| Compound | Symmetry | Case | experimental value | Functional | Remark | Surface energy [J m⁻²] |
|---|---|---|---|---|---|---|
| HfSnO4 | P21/c | (001) surface, 10.7 Å film | - | PBEsol | - | 1.49 |
| Mn<sub>2</sub>ThGe<sub>2</sub>(100) | I4/mmm | d<sub>slab</sub> = 8.0 Å | - | SevenNet-l3i5 (machine-learned potential) | - | 1.41 |
| galena (lead sulfide) | Fm-3m | (110) face, d<sub>slab</sub> = 10.4 Å | - | PET-OMAD-S (machine-learned potential) | - | 0.55 |
| zinc-blende gallium phosphide(110) | - | d<sub>slab</sub> = 5.8 Å | surface energy 1.9 J/m² (zinc-blende, (110) face) | rSCAN | doubtful: it includes the strain energy of another functional's geometry | 0.96 |
| orthorhombic dimolybdenum carbide(001) | - | d<sub>slab</sub> = 7.8 Å | - | PET-MAD-S 1.6 (machine-learned potential) | - | 3.21 |
| dhcp Pd | P63/mmc | (10-10) surface, 7.1 Å film | Pd (fcc, Fm-3m): mean surface energy 2.1 J/m² | rSCAN | doubtful: it includes the strain energy of another functional's geometry | 1.60 |
| t-lanthanum vanadate(100) | - | d<sub>slab</sub> = 11.3 Å | - | PET-MAD-S 1.6+D3(BJ) (machine-learned potential) | - | 0.66 |
| LaSO(110) | Cmce | d<sub>slab</sub> = 10.7 Å | - | BLYP+D3(BJ) | doubtful: it includes the strain energy of another functional's geometry | 1.51 |
| CoFe(11-20) | P-6m2 | d<sub>slab</sub> = 4.8 Å | - | EAM (force field) | - | 2.02 |
| TaNO(001) | C2/m | d<sub>slab</sub> = 12.8 Å | - | PBEsol | - | 1.26 |
| TaNbC2 | P-6m2 | (11-20) surface, 7.3 Å film | - | LDA | - | 2.71 |
| orthorhombic platinum silicide(001) | Pnma | d<sub>slab</sub> = 14.8 Å | - | PBEsol | - | 1.73 |
| WNbTaC<sub>3</sub>(110) | I4mm | d<sub>slab</sub> = 4.4 Å | - | MS2 | doubtful: it includes the strain energy of another functional's geometry | 1.63 |
| BN | F-43m | (110) surface, 15.3 Å film | - | r²SCAN+rVV10 | doubtful: it includes the strain energy of another functional's geometry | 3.31 |
| ordered Ga<sub>0.5</sub>Al<sub>0.5</sub>Sb<sub>0.25</sub>As<sub>0.75</sub>(11-20) | R3m | d<sub>slab</sub> = 4.1 Å | - | r2SCAN | doubtful: it includes the strain energy of another functional's geometry | 0.55 |
| chalcopyrite copper gallium diselenide(110) | - | d<sub>slab</sub> = 6.0 Å | - | PBE+D3 | - | 0.58 |